Q: What does r²SCAN+rVV10 give for Y_Ba in Ba2SrMgO (P4/mmm) (1 of 12 replaced)?
A: The substitution energy E_sub is -0.19 eV.

Q: What does BEEF-vdW give for MgSc6Cu5(010) surface (Cmmm) (20.8 Å thick film)?
A: The work function is 3.59 eV.